DFT results

Calculations on Co substituting for Zn (Co_Zn) in zinc-blende SZn (F-43m, cubic) with r2SCAN yield a Co–S nearest-neighbour bond length for charge 0 of 2.31 Å, a displacement of Co from the lattice site in charge state 0 of 0.03 Å, a Co–S nearest-neighbour bond length for charge -1 of 2.27 Å and a displacement of Co from the lattice site in charge state -1 of 0.14 Å.